Calculated properties

r2SCAN+rVV10 gives As2S5 (Fdd2) a calculated density of 2.67 g/cm3, an energy relative to the most stable decomposition products of 65 meV/atom and a cohesive energy of 3.13 eV per atom.

HSE06 gives orthorhombic SnMgSb2 (Pna21) a theoretical band-gap energy of 1.09 eV.

r2SCAN gives monoclinic MoBeO3 (P21/c) a calculated density of 5.50 g/cm3, an energy relative to the most stable decomposition products of 69 meV/atom and a cohesive energy of 5.98 eV per atom.

r2SCAN+rVV10 predicts that rhombohedral In3ScSe6 (R3m) (NSP calculation) has a cell volume per atom of 27.3 Å³ per atom.

r2SCAN predicts that rhombohedral ordered Sr0.5Ca0.5SiF6 (R-3) has a theoretical band-gap energy of 8.51 eV.

r2SCAN+U gives trigonal ScFeZn2O5 (P-3m1) a ΔE_f of -2.31 eV per atom.

r2SCAN gives the (331) surface plane of cubic Mg2Ge a surface energy per unit area of 0.83 J/m².

r2SCAN+rVV10 gives CaPb3Se4 (Pm-3m) an elastic shear modulus of 31 GPa and a tensile modulus of 77 GPa.

PBEsol predicts that orthorhombic VTi2CN2 (Immm) has a theoretical band-gap energy of 0.00 eV.

PBEsol+DMFT at 600 K with a fixed double counting, paramagnetic predicts that monoclinic Mo2V2C3 (C2/m) has a DMFT spectral gap in the paramagnetic state of 0.0 eV, a m*/m_band (DMFT) of 1.17, a Sommerfeld coefficient γ per formula unit from DMFT of 10.5 mJ/(mol K²), a largest instantaneous local magnetic moment along one axis from DMFT of 1.75 μB and a largest long-time local moment (z component, paramagnetic DMFT) of 0.10 μB.

r2SCAN gives orthorhombic NbThB4 (Cmmm) a calculated density of 8.63 g/cm3, a cohesive energy of 6.85 eV per atom and a DOS(E_F) of 0.263 per eV per atom.

r2SCAN+rVV10 gives MnP-type RhSb a calculated density of 10.14 g/cm3, a cohesive energy of 4.84 eV per atom and a DOS(E_F) of 0.359 per eV per atom. Experiment gives it a density of 10.27 g/cm³ (X-ray).